Li2As3 (C2/m, monoclinic) by rev-vdW-DF2 (remark: doubtful: it includes the strain energy of another functional's geometry) -> formation energy -0.25 eV per atom
HgSiBi2 (P3m1, trigonal) by PET-OMAD-S (machine-learned potential) -> V/N 33.9 Å³ per atom
CdNiO2 (R-3m), +1.2% biaxial strain in the (0001) plane by PET-OMat-S (machine-learned potential) -> V/N 11.5 Å³ per atom
WMoO6 (P42_12, tetragonal) by CHGNet 0.3.0 (machine-learned potential) (remark: doubtful) -> lowest Γ-point phonon frequency excluding acoustic modes (imaginary reported as negative) -205.2 cm-1